Computed values

Within PBEsol+D3, orthorhombic ordered Cd0.5Zn0.5F2 (Cmmm, No. 65) is found to have a volume of 13.2 Å³ per atom.